Computed values

1. CaO4Y2 (Fd-3m): DFT (PBEsol) ΔEf -3.43 eV/atom
2. Al2B3InN6 (Cm), neutral native boron interstitial, 36-atom simulation cell, with respect to the elemental phases: DFT (LDA) (remark: doubtful: it includes the strain energy of another functional's geometry) formation energy E_f 1.44 eV